Calculated properties

At the DFT (r2SCAN) level, Cr(IO₃)₃ in P6₃ shows an energy of formation of -0.70 eV/atom. According to DFT (r2SCAN), CsZrF₅ in Imma has a density of 3.78 g/cm³ and a cohesive energy of 5.34 eV/atom. At the DFT (r2SCAN) level, Hf5Ge3C in P63/mcm shows a density of 12.20 g/cm³, an energy above competing phases of -21 meV/atom, a cohesive energy of 6.58 eV/atom and a states at Fermi level of 0.49 per eV per atom. According to r²SCAN+rVV10, SrAgSF in P4bm has an energy of formation of -2.30 eV/atom. At the DFT (r2SCAN) level, Ag₅Fe₃Al₂S₁₀ in Pm shows a largest atomic moment of 3.45 μB and a lead of parallel spins over the best other order of -379 meV per magnetic atom. At the r²SCAN+rVV10 level, Sr₂SeCl₂ in P3̄m1 shows a density of 3.72 g/cm³, an energy above competing phases of 35 meV/atom and a cohesive energy of 4.52 eV/atom. According to DFT (r2SCAN), TlSnS₂ in R3̄m has a volume of 24.8 Å³/atom. At the GW (G₀W₀@HSE06) level, K₂CS₃·2H₂O in P1 shows a calculated band gap of 4.46 eV.